* gas-phase reaction Zn(C2H5)F → ZnF + C2H5: CCSD(T)//PBE0-D3(BJ) (remark: not checked against measurements) molar enthalpy of reaction at 298 K 309.2 kJ/mol
* the gas-phase abstraction Ru(Me-amd)2(CO)2 + H → Ru(CH3NC(CH3)NCH2)(Me-amd)(CO)2 + H2, Me-amd: N,N'-dimethylacetamidinate: PBE0-D3(BJ)//ωB97X-D3(BJ) (remark: the same calculation in ωB97M-V missed its lab check on transition metals' reaction enthalpies) enthalpy change from reactants to products at 298 K -76.3 kJ/mol
* Al(CH3)3 + CH3 → Al(CH2)(CH3)2 + CH4 (abstraction, gas phase): PBE0-D3(BJ)//ωB97X-D3(BJ) enthalpy change from reactants to products at 298 K -27.2 kJ/mol
* gas-phase reaction SiBr3I → SiBr2I + Br: rev-vdW-DF2//PBE0-D3(BJ) (remark: not checked against measurements) molar enthalpy of reaction at 298 K 338.2 kJ/mol
* gas-phase reaction HN(CH3)2 + Si(OH)3(Si(OH)3) → SiH(OH)3 + Si(OH)3(N(CH3)2), second reactant: a molecular model of an oxygen vacancy, which is an Si-Si bond; surface modeled: silica: PBE0-D3(BJ)//ωB97X-D3(BJ) (remark: not checked against measurements) enthalpy change from reactants to products at 298 K -80.7 kJ/mol
* the gas-phase protolysis Ga(C2H5)3 + HCOOH → Ga(C2H5)2(HCOO) + C2H6: PW6B95-D3(BJ)//ωB97X-D3(BJ) enthalpy change from reactants to products at 298 K -170.1 kJ/mol
* gas-phase reaction Si(CH3)3(N(CH3)2) + Si(OOH)(OSiH3)3 → Si(CH3)3(OOSi(OSiH3)3) + HN(CH3)2, second reactant: a molecular model of a hydroperoxide; surface modeled: silica: PBE0-D3(BJ)//ωB97X-D3(BJ) (remark: not checked against measurements) enthalpy change from reactants to products at 298 K -58.5 kJ/mol
* gas-phase reaction Ti(NiPr2)4 → Ti(NHiPr)(NiPr2)3 + propene: r2SCAN-D4//PBE0-D3(BJ) (remark: not checked against measurements) reaction enthalpy change, ΔH_rxn (298 K) 7.5 kJ/mol
* vapor-phase ligand metathesis of Nb(CH3O)5 with Si2H6 giving NbH(CH3O)4 and CH3OSiH2SiH3: PBE0-D3(BJ)//ωB97X-D3(BJ) (remark: not checked against measurements) enthalpy change from reactants to products at 298 K 39.2 kJ/mol
* gas-phase reaction IrCp(CO)2 → Ir(CO)2 + Cp: r2SCAN-D4//PBE0-D3(BJ) (remark: not checked against measurements; spin-orbit coupling is treated only roughly) molar enthalpy of reaction at 298 K 387.5 kJ/mol
* bimolecular gas-phase addition step H2O + MoOF4 → Mo(OH)2F4: CCSD(T)//ωB97X-D3(BJ) (remark: not checked against measurements) enthalpy change from reactants to products at 298 K 61.7 kJ/mol
* gas-phase reaction Al(CH3CH(CH2)CH3)2Br → Al(CH3CH(CH2)CH3)(CH3)Br + CH3CHCH2: PBE0-D3(BJ) (remark: not checked against measurements) molar enthalpy of reaction at 298 K 90.4 kJ/mol, entropy change of the reaction at 298 K and 1 bar 200 J/(mol K)
* gas-phase reaction AsH2(tBu) + H2O → AsH2(OH) + isobutane: PBE0-D3(BJ) (remark: not checked against measurements) reaction enthalpy change, ΔH_rxn (298 K) 9.8 kJ/mol, ΔrS(298 K, 1 bar) 12 J/(mol K)
* vapor-phase ligand metathesis of SiBr4 with AlCl3 giving SiBr3Cl and AlBrCl2: PBE0-D3(BJ)//ωB97X-D3(BJ) (remark: not checked against measurements) enthalpy change from reactants to products at 298 K -4.1 kJ/mol
* the gas-phase reaction Ti(NEtMe)4 + H2 → TiH(NEtMe)3 + HNEtMe: ωB97M-V//PBE0-D3(BJ) (remark: not checked against measurements) reaction enthalpy change, ΔH_rxn (298 K) 79.7 kJ/mol, ΔG_rxn at 298 K and 1 bar 64 kJ/mol, ΔG_rxn at 500 K and 1 bar 52 kJ/mol, ΔG_rxn at 700 K and 1 bar 40 kJ/mol
* gas-phase reaction Zr(OEt)4 + H2S → Zr(OEt)3(SH) + EtOH: PBE0-D3(BJ) (remark: not checked against measurements) reaction enthalpy change, ΔH_rxn (298 K) 30.5 kJ/mol, ΔrS(298 K, 1 bar) 33 J/(mol K)
* gas-phase oxidative addition Ru(dmbd)(CO)2 + H2 → RuH2(dmbd)(CO)2, dmbd: 2,3-dimethylbutadiene: r2SCAN-D4//ωB97X-D3(BJ) (remark: the same calculation in ωB97M-V missed its lab check on transition metals' reaction enthalpies; a species has a lower, rearranged form; the path may end in a higher isomer of the product) enthalpy change from reactants to products at 298 K -51.2 kJ/mol
* gas-phase conversion of AlCl3 to Al(CH3O)Cl2 via protonolysis by CH3OH with release of HCl: PBE0-D3(BJ)//ωB97X-D3(BJ) enthalpy change from reactants to products at 298 K 19.0 kJ/mol
* gas-phase reaction Ru(cymene)(chd) → Ru(cymene) + chd, chd: 1,3-cyclohexadiene, cymene: p-cymene: r2SCAN+rVV10//PBE0-D3(BJ) (remark: not checked against measurements) molar enthalpy of reaction at 298 K 375.7 kJ/mol
* gas-phase reaction Sb(OiPr)3 + NH3 → Sb(NH2)(OiPr)2 + iPrOH: PBE0-D3(BJ) (remark: not checked against measurements) reaction enthalpy change, ΔH_rxn (298 K) 32.4 kJ/mol, ΔrS(298 K, 1 bar) 39 J/(mol K)
* gas-phase reaction MoO2Br2 + Si(OCH3)(OSiH3)3 → MoO(OSi(OSiH3)3)(CH3O)Br2, second reactant: a molecular model of a methoxy group; surface modeled: silica: r2SCAN-D4//ωB97X-D3(BJ) (remark: not checked against measurements) enthalpy change from reactants to products at 298 K -62.1 kJ/mol
* gas-phase reaction Al(N(CH3)2)2(acac) → Al(N(CH3)2)2 + acac, acac: acetylacetonate: ωB97M-V//PBE0-D3(BJ) (remark: not checked against measurements) molar enthalpy of reaction at 298 K 572.7 kJ/mol
* the gas-phase reaction Ge(dmamp)2 + HF → GeF(dmamp) + Hdmamp, dmamp: 1-dimethylamino-2-methyl-2-propoxo: r2SCAN-D4//PBE0-D3(BJ) (remark: not checked against measurements) reaction enthalpy change, ΔH_rxn (298 K) -36.2 kJ/mol
* gas-phase reaction Al(MeCp)(CH3)2 → Al(MeCp)(CH3) + CH3: rev-vdW-DF2//PBE0-D3(BJ) (remark: not checked against measurements) molar enthalpy of reaction at 298 K 304.7 kJ/mol
* the gas-phase reaction Zn(C2H5)(dmap) → ZnH(C2H5) + CH3N(CH3)CH2C(CH3)O, dmap: 1-dimethylamino-2-propoxide: ωB97M(2)//PBE0-D3(BJ) (remark: not checked against measurements) molar enthalpy of reaction at 298 K 155.5 kJ/mol
* gas-phase silylation Rh(cod)Cp + SiH4 → Rh(SiH3)(cod) + CpH, cod: 1,5-cyclooctadiene: r2SCAN-D4//ωB97X-D3(BJ) (remark: not checked against measurements) enthalpy change from reactants to products at 298 K 170.1 kJ/mol
* gas-phase reaction Lu(OiPr)3 → Lu(OH)(OiPr)2 + propene: CCSD(T)//PBE0-D3(BJ) (remark: not checked against measurements) reaction enthalpy change, ΔH_rxn (298 K) 61.7 kJ/mol
* gas-phase reaction Mg(dmap)2 + H2O → Mg(OH)(dmap) + Hdmap, dmap: 1-dimethylamino-2-propoxo: PBE0-D3(BJ) (remark: not checked against measurements) reaction enthalpy change, ΔH_rxn (298 K) 71.1 kJ/mol, ΔrS(298 K, 1 bar) 64 J/(mol K)
* gas-phase reaction SiH3(NEtMe) → SiH3(NHMe) + C2H4: ωB97M(2)//PBE0-D3(BJ) (remark: not checked against measurements) reaction enthalpy change, ΔH_rxn (298 K) 79.0 kJ/mol
* the gas-phase protolysis MoO2I2 + HCOOH → MoO2(HCOO)I + HI: r2SCAN-D4//ωB97X-D3(BJ) (remark: the same calculation in ωB97M-V missed its lab check on transition metals' reaction enthalpies) enthalpy change from reactants to products at 298 K 25.6 kJ/mol
* AlH(CH3)2 + SiH2 → AlH(SiH2CH3)(CH3) (insertion, gas phase): r2SCAN-D4//ωB97X-D3(BJ) enthalpy change from reactants to products at 298 K -239.9 kJ/mol
* gas-phase reaction CH2CHCCH → CHCCCH + H2: PBE0-D3(BJ) (remark: not checked against measurements) molar enthalpy of reaction at 298 K 191.0 kJ/mol, entropy change of the reaction at 298 K and 1 bar 100 J/(mol K)